Computed values

* Rh (Fm-3m), randomly placed interstitial B atoms, 12.0 per 100 lattice sites: r2SCAN on PBEsol geometries approximate Rh share of the projected DOS at the Fermi level 100 %, approximate B share of the projected DOS at the Fermi level 0.0 %
* Ta<sub>2</sub>Si (ditantalum silicide) (I4/mcm), random distribution of tantalum vacancies, 6.2 defects per 100 lattice sites, i.e. 9% of the Ta sublattice: r2SCAN on PBEsol geometries approximate Ta share of the projected DOS at the Fermi level 98 %, approximate Si share of the projected DOS at the Fermi level 2 %
* NiSi (nickel monosilicide) (Pnma), randomly distributed Si_Ni substitutional defects, 6.2 defects per 100 lattice sites, i.e. 12% of the Ni sublattice: r2SCAN on PBEsol geometries (remark: a cell changed shape, which a film might not allow) approximate Ni share of the projected DOS at the Fermi level 76 %, approximate Si share of the projected DOS at the Fermi level 24 %
* Ti<sub>3</sub>Al (trititanium aluminide) (P6<sub>3</sub>/mmc), randomly distributed Ti_Al substitutional defects, 6.2 defects per 100 lattice sites, i.e. 25% of the Al sublattice: r2SCAN on PBEsol geometries approximate Ti share of the projected DOS at the Fermi level 99 %, approximate Al share of the projected DOS at the Fermi level 1 %
* Ta (tantalum) (Im-3m), H atoms dispersed at random in the lattice interstices, c = 6.0/100 per lattice site: r2SCAN on PBEsol geometries approximate Ta share of the projected DOS at the Fermi level 100 %, approximate H share of the projected DOS at the Fermi level 0.0 %
* VSi<sub>2</sub> (vanadium disilicide) (P6<sub>2</sub>22), anti-site disordering, long-range order parameter S = 0.76, with 1 fully ordered and 0 fully disordered: r2SCAN on PBEsol geometries approximate V share of the projected DOS at the Fermi level 89 %, approximate Si share of the projected DOS at the Fermi level 11 %
* Mo<sub>3</sub>Si (trimolybdenum silicide) (Pm-3n), random distribution of molybdenum vacancies, 3.1 defects per 100 lattice sites, i.e. 4% of the Mo sublattice: r2SCAN on PBEsol geometries approximate Si share of the projected DOS at the Fermi level 2 %, approximate Mo share of the projected DOS at the Fermi level 98 %
* amorphous Re2Al, melt-quenched: r2SCAN on PBEsol geometries (remark: not fully relaxed; a learned potential made the glass) approximate Re contribution to the projected density of states at the Fermi level 97 %, approximate Al contribution to the projected density of states at the Fermi level 3 %
* MoSi<sub>2</sub> (molybdenum disilicide) (I4/mmm), randomly distributed Si_Mo substitutional defects, 5.8 defects per 100 lattice sites, i.e. 17% of the Mo sublattice: r2SCAN on PBEsol geometries approximate Mo share of the projected DOS at the Fermi level 64 %, approximate Si share of the projected DOS at the Fermi level 36 %
* Al<sub>3</sub>Zr (zirconium trialuminide) (I4/mmm), random distribution of zirconium vacancies, Strukturbericht D023, 12.0 defects/100 lattice sites = 48% of Zr sites: r2SCAN on PBEsol geometries (remark: a cell changed shape, which a film might not allow) approximate Zr share of the projected DOS at the Fermi level 52 %, approximate Al share of the projected DOS at the Fermi level 48 %
* TiN (titanium nitride) (Fm-3m), randomly distributed C_N substitutional defects, 2.9 defects per 100 lattice sites, i.e. 6% of the N sublattice: r2SCAN on PBEsol geometries approximate Ti share of the projected DOS at the Fermi level 89 %, approximate N share of the projected DOS at the Fermi level 11 %, approximate C share of the projected DOS at the Fermi level 0.0 %
* HfN (hafnium nitride) (Fm-3m), randomly distributed Cl_N substitutional defects, 12.0 defects per 100 lattice sites, i.e. 24% of the N sublattice: r2SCAN on PBEsol geometries (remark: the lattice partly rebuilt itself on relaxing; a cell changed shape, which a film might not allow; not fully relaxed) approximate Hf share of the projected DOS at the Fermi level 86 %, approximate N share of the projected DOS at the Fermi level 11 %, approximate Cl share of the projected DOS at the Fermi level 2 %
* Al<sub>3</sub>Sc (scandium trialuminide) (Pm-3m), randomly distributed Sc_Al substitutional defects, 5.8 defects per 100 lattice sites, i.e. 8% of the Al sublattice: r2SCAN on PBEsol geometries approximate Sc share of the projected DOS at the Fermi level 81 %, approximate Al share of the projected DOS at the Fermi level 19 %
* RhSi (rhodium silicide) (Pnma), random distribution of silicon vacancies, 3.0 defects per 100 lattice sites, i.e. 6% of the Si sublattice: r2SCAN on PBEsol geometries approximate Si share of the projected DOS at the Fermi level 11 %, approximate Rh share of the projected DOS at the Fermi level 89 %
* Ru (ruthenium) (P6<sub>3</sub>/mmc), H atoms dispersed at random in the lattice interstices, c = 6.2/100 per lattice site: r2SCAN on PBEsol geometries approximate Ru share of the projected DOS at the Fermi level 100 %, approximate H share of the projected DOS at the Fermi level 0.0 %
* RuAl (ruthenium aluminide) (Pm-3m), H atoms dispersed at random in the lattice interstices, c = 11.8/100 per lattice site: r2SCAN on PBEsol geometries approximate Ru share of the projected DOS at the Fermi level 100 %, approximate Al share of the projected DOS at the Fermi level 0.0 %, approximate H share of the projected DOS at the Fermi level 0.0 %
* W<sub>2</sub>N (ditungsten nitride) (I4<sub>1</sub>/amd), random distribution of nitrogen vacancies, 6.2 defects per 100 lattice sites, i.e. 19% of the N sublattice: r2SCAN on PBEsol geometries approximate W share of the projected DOS at the Fermi level 96 %, approximate N share of the projected DOS at the Fermi level 4 %
* RhAl (rhodium aluminide) (Pm-3m), O atoms dispersed at random in the lattice interstices, c = 6.1/100 per lattice site: r2SCAN on PBEsol geometries approximate Rh share of the projected DOS at the Fermi level 93 %, approximate Al share of the projected DOS at the Fermi level 4 %, approximate O share of the projected DOS at the Fermi level 3 %
* amorphous ZrN, melt-quenched: r2SCAN on PBEsol geometries (remark: a learned potential made the glass) approximate Zr contribution to the projected density of states at the Fermi level 85 %, approximate N contribution to the projected density of states at the Fermi level 15 %
* TaN (tantalum nitride) (P-6m2), randomly distributed C_N substitutional defects, 2.9 defects per 100 lattice sites, i.e. 6% of the N sublattice: r2SCAN on PBEsol geometries approximate Ta share of the projected DOS at the Fermi level 93 %, approximate N share of the projected DOS at the Fermi level 6 %, approximate C share of the projected DOS at the Fermi level 1 %
* amorphous solid Cu<sub>80</sub>O<sub>20</sub>, quenched from the melt: r2SCAN on PBEsol geometries (remark: a learned potential made the glass) approximate Cu contribution to the projected density of states at the Fermi level 85 %, approximate O contribution to the projected density of states at the Fermi level 15 %
* RuSi (Pm-3m), randomly placed interstitial O atoms, 11.8 per 100 lattice sites: r2SCAN on PBEsol geometries (remark: many defects may have changed form on relaxing; a cell changed shape, which a film might not allow) approximate Si share of the projected DOS at the Fermi level 7 %, approximate Ru share of the projected DOS at the Fermi level 89 %, approximate O share of the projected DOS at the Fermi level 4 %
* Mo (molybdenum) (Im-3m), H atoms dispersed at random in the lattice interstices, c = 6.0/100 per lattice site: r2SCAN on PBEsol geometries approximate Mo share of the projected DOS at the Fermi level 100 %, approximate H share of the projected DOS at the Fermi level 0.0 %
* amorphous solid TiAl, quenched from the melt: r2SCAN on PBEsol geometries (remark: a learned potential made the glass) approximate Ti contribution to the projected density of states at the Fermi level 96 %, approximate Al contribution to the projected density of states at the Fermi level 4 %
* Mo<sub>2</sub>N (dimolybdenum nitride) (I4<sub>1</sub>/amd), random distribution of molybdenum vacancies, 3.1 defects per 100 lattice sites, i.e. 5% of the Mo sublattice: r2SCAN on PBEsol geometries (remark: the perfect host distorts too; even the perfect host changes shape in PBEsol, so it may not keep this structure) approximate Mo share of the projected DOS at the Fermi level 94 %, approximate N share of the projected DOS at the Fermi level 6 %
* CoAl (Pm-3m), randomly placed Al atoms on Co sites, 2.8 per 100 lattice sites, or 6% of the Co sites: r2SCAN on PBEsol geometries approximate Co share of the projected DOS at the Fermi level 99 %, approximate Al share of the projected DOS at the Fermi level 1 %
* Ta<sub>2</sub>N (ditantalum nitride) (P-3m1), randomly distributed Ti_Ta substitutional defects, 3.0 defects per 100 lattice sites, i.e. 5% of the Ta sublattice: r2SCAN on PBEsol geometries approximate Ta share of the projected DOS at the Fermi level 90 %, approximate N share of the projected DOS at the Fermi level 5 %, approximate Ti share of the projected DOS at the Fermi level 5 %
* Ti (P63/mmc), randomly placed interstitial O atoms, 12.0 per 100 lattice sites: r2SCAN on PBEsol geometries approximate Ti share of the projected DOS at the Fermi level 100 %, approximate O share of the projected DOS at the Fermi level 0.0 %
* amorphous solid HfSi, quenched from the melt: r2SCAN on PBEsol geometries (remark: a learned potential made the glass) approximate Hf contribution to the projected density of states at the Fermi level 86 %, approximate Si contribution to the projected density of states at the Fermi level 14 %
* amorphous solid Rh<sub>80</sub>O<sub>20</sub>, quenched from the melt: r2SCAN on PBEsol geometries (remark: a learned potential made the glass) approximate Rh contribution to the projected density of states at the Fermi level 97 %, approximate O contribution to the projected density of states at the Fermi level 3 %
* Co (cobalt) (P6<sub>3</sub>/mmc), O atoms dispersed at random in the lattice interstices, 6.2 per 100 host sites, ferromagnetic initial configuration: DFT-PBEsol approximate Co share of the projected DOS at the Fermi level 98 %, approximate O share of the projected DOS at the Fermi level 2 %
* NiSi<sub>2</sub> (nickel disilicide) (Fm-3m), randomly distributed Si_Ni substitutional defects, 2.9 defects per 100 lattice sites, i.e. 9% of the Ni sublattice: r2SCAN on PBEsol geometries approximate Ni share of the projected DOS at the Fermi level 62 %, approximate Si share of the projected DOS at the Fermi level 38 %